Computed values

Within r2SCAN shifted to the HSE06 gap, Na2GaAlO4 (space group I-4) is found to have a RI at 589 nm (polarization ⊥ c) of 1.63 and a refractive index at 589 nm for light polarized along c of 1.64.
AgCrHfS$_4$ (space group P2) was studied in r2SCAN shifted to the HSE06 gap, where its n(589 nm) nearly ⊥ ab equals 3.11, its refractive index at 589 nm for light polarized along b equals 3.33 and its refractive index at 589 nm for light polarized at 10° to a equals 3.58.
C$_5$H$_6$N$_6$ (space group P2/c) was studied in r2SCAN+rVV10 shifted to the HSE06 gap, where its refractive index at 589 nm for light polarized along b equals 1.62, its refractive index (589 nm, nearly ⊥ bc plane) equals 1.76 and its refractive index n for 589 nm light polarised at 9° to the c axis equals 1.77.
Within r2SCAN+rVV10 shifted to the HSE06 gap, Dy₃K₃S₈U (space group R-3m) is found to have a RI at 589 nm (polarization ⊥ c) of 2.19 and a refractive index at 589 nm for light polarized along c of 2.02.
Cs$_3$ZnH$_5$ (space group I4/mcm) was studied in r2SCAN shifted to the HSE06 gap, where its RI at 589 nm (polarization ⊥ c) equals 1.79 and its refractive index at 589 nm for light polarized along c equals 1.81.
Within r2SCAN+rVV10 shifted to the HSE06 gap, PdPuI6 (space group C2/m) is found to have a refractive index n for 589 nm light polarised at 32° to the c axis of 1.18, a refractive index at 589 nm for light polarized along b of 3.05 and a refractive index at 589 nm for light polarized at 55° to a of 2.89.
Within r2SCAN shifted to the HSE06 gap + SOC, CsRbPb$_2$F$_6$ (space group Amm2) is found to have a refractive index n along [100] at λ = 589 nm of 1.73, a refractive index at 589 nm for light polarized along b of 1.71 and a refractive index at 589 nm for light polarized along c of 1.70.
Ag2CuCoO4 (space group P2/m) was studied in r2SCAN+U shifted to the HSE06 gap, where its index of refraction at 589 nm for light polarized perpendicular to the ab-plane equals 3.22, its refractive index at 589 nm for light polarized along b equals 3.45 and its refractive index n along [100] at λ = 589 nm equals 3.76.
InMoOF$_2$ (space group P4/mmm) was studied in r2SCAN+U shifted to the HSE06 gap, where its RI at 589 nm (polarization ⊥ c) equals 2.54 and its refractive index at 589 nm for light polarized along c equals 2.76.
Na2Cd(SO4)2·2H2O (space group P21/c) was studied in r2SCAN shifted to the HSE06 gap, where its refractive index n for 589 nm light polarised at 21° to the c axis equals 1.57, its refractive index at 589 nm for light polarized along b equals 1.58 and its refractive index at 589 nm for light polarized at 38° to a equals 1.60.
CuMg$_9$O$_{10}$ (space group C2/m) was studied in r2SCAN shifted to the HSE06 gap, where its refractive index n for 589 nm light polarised at 22° to the c axis equals 1.71, its refractive index at 589 nm for light polarized along b equals 1.71 and its refractive index at 589 nm for light polarized at 11° to a equals 1.74.
Within r2SCAN+rVV10 shifted to the HSE06 gap, C$_{20}$H$_{14}$Te$_2$ (space group C2/c) is found to have a refractive index at 589 nm for light polarized at 24° to a of 1.88, a refractive index at 589 nm for light polarized along b of 2.21 and a refractive index n for 589 nm light polarised at 50° to the c axis of 2.31.
C9H7AgN2 (space group P21) was studied in r2SCAN+rVV10 shifted to the HSE06 gap, where its refractive index at 589 nm for light polarized along b equals 1.72, its refractive index at 589 nm for light polarized along c equals 1.95 and its refractive index along a* (λ = 589 nm) equals 2.20.
Na$_3$Er$_2$PuS$_6$ (space group C2/m) was studied in r2SCAN shifted to the HSE06 gap, where its n(589 nm) nearly ⊥ ab equals 2.10, its refractive index at 589 nm for light polarized at 5° to a equals 2.27 and its refractive index at 589 nm in a direction 3° from the b axis equals 2.27.
Within r2SCAN shifted to the HSE06 gap, SrPu4O12 (space group C2/m) is found to have a refractive index at 589 nm for light polarized along c of 2.33, a refractive index at 589 nm for light polarized along b of 2.83 and a refractive index along a* (λ = 589 nm) of 3.22.
Cr$_2$O$_5$ (space group P$\bar{1}$) was studied in r2SCAN+U+rVV10 shifted to the HSE06 gap, where its refractive index at 589 nm in a direction 43° from the b axis equals 2.42, its refractive index at 589 nm for light polarized at 44° to a equals 2.48 and its refractive index n for 589 nm light polarised at 32° to the c axis equals 2.70.
Within r2SCAN+rVV10 shifted to the HSE06 gap, Cs$_2$TeS$_4$ (space group C2/m) is found to have a refractive index (589 nm, nearly ⊥ bc plane) of 2.16, a refractive index at 589 nm for light polarized along b of 3.02 and a refractive index n for 589 nm light polarised at 6° to the c axis of 3.30.
Within r2SCAN shifted to the HSE06 gap, FrInH$_4$ (space group I4$_1$/amd) is found to have a RI at 589 nm (polarization ⊥ c) of 1.75 and a refractive index at 589 nm for light polarized along c of 1.74.
CsRuS2 (space group C2/m) was studied in r2SCAN+rVV10 shifted to the HSE06 gap, where its refractive index at 589 nm for light polarized at 10° to a equals 2.25, its n(589 nm) nearly ⊥ ab equals 2.37 and its refractive index at 589 nm for light polarized along b equals 3.83.
GdAuSe$_2$ (space group P$\bar{4}$2$_1$m) was studied in r2SCAN shifted to the HSE06 gap, where its RI at 589 nm (polarization ⊥ c) equals 3.60 and its refractive index at 589 nm for light polarized along c equals 3.47.
C$_{12}$H$_{14}$O$_2$ (space group P$\bar{1}$) was studied in r2SCAN+rVV10 shifted to the HSE06 gap, where its refractive index n for 589 nm light polarised at 31° to the c axis equals 1.54, its refractive index at 589 nm in a direction 38° from the b axis equals 1.82 and its refractive index n for 589 nm light polarised at 60° to the c axis equals 2.47.
Within r2SCAN+rVV10 shifted to the HSE06 gap, K$_2$ReI$_2$Cl$_4$ (space group I4/mmm) is found to have a RI at 589 nm (polarization ⊥ c) of 1.99 and a refractive index at 589 nm for light polarized along c of 2.21.
Within r2SCAN shifted to the HSE06 gap, HoYO$_2$Te (space group P2$_1$/m) is found to have a refractive index along a* (λ = 589 nm) of 2.41, a refractive index at 589 nm for light polarized along b of 2.47 and a refractive index at 589 nm for light polarized along c of 2.58.
Rb$_2$Re$_3$S$_6$ (space group C2/c) was studied in r2SCAN shifted to the HSE06 gap, where its refractive index at 589 nm for light polarized at 10° to a equals 2.98, its refractive index at 589 nm for light polarized along b equals 3.05 and its refractive index n for 589 nm light polarised at 12° to the c axis equals 3.14.
Within r2SCAN+rVV10 shifted to the HSE06 gap, SiPI (space group Pca2$_1$) is found to have a refractive index n along [100] at λ = 589 nm of 2.63, a refractive index at 589 nm for light polarized along b of 2.80 and a refractive index at 589 nm for light polarized along c of 2.76.
Within r2SCAN shifted to the HSE06 gap, KNa$_2$O(OH) (space group I4mm) is found to have a RI at 589 nm (polarization ⊥ c) of 1.62 and a refractive index at 589 nm for light polarized along c of 1.67.
Within r2SCAN+rVV10 shifted to the HSE06 gap, CsEr2Ag3Te5 (space group Cmcm) is found to have a refractive index n along [100] at λ = 589 nm of 3.42, a refractive index at 589 nm for light polarized along b of 3.37 and a refractive index at 589 nm for light polarized along c of 3.58.
C$_{16}$H$_{13}$NO$_7$Zn (space group P$\bar{1}$) was studied in r2SCAN+rVV10 shifted to the HSE06 gap, where its refractive index n for 589 nm light polarised at 26° to the c axis equals 1.55, its refractive index at 589 nm in a direction 8° from the b axis equals 1.99 and its refractive index at 589 nm for light polarized at 42° to a equals 2.09.
Within r2SCAN+rVV10 shifted to the HSE06 gap, BaH$_2$I (space group Fmmm) is found to have a refractive index n along [100] at λ = 589 nm of 2.01, a refractive index at 589 nm for light polarized along b of 1.98 and a refractive index at 589 nm for light polarized along c of 1.94.
Within r2SCAN shifted to the HSE06 gap, La$_4$Ti$_3$O$_{12}$ (space group R$\bar{3}$) is found to have a RI at 589 nm (polarization ⊥ c) of 2.34 and a refractive index at 589 nm for light polarized along c of 2.22.
Within r2SCAN shifted to the HSE06 gap, Pr$_2$(HPO$_3$)$_3$·H$_2$O (space group P2$_1$/c) is found to have a refractive index at 589 nm for light polarized along b of 1.67, a refractive index n for 589 nm light polarised at 3° to the c axis of 1.68 and a refractive index (589 nm, nearly ⊥ bc plane) of 1.71.
Sr$_3$Cr$_2$MoO$_9$ (space group P$\bar{3}$m1) was studied in r2SCAN+U shifted to the HSE06 gap, where its RI at 589 nm (polarization ⊥ c) equals 2.61 and its refractive index at 589 nm for light polarized along c equals 2.76.